vdW-DF3-opt2 predicts that LaCoSi2 [Cmcm] has a computed energy band gap of 0.00 eV. DFT-HSE06 gives triclinic Ag3AuSe6 [P-1, no. 2] a computed energy band gap of 0.00 eV.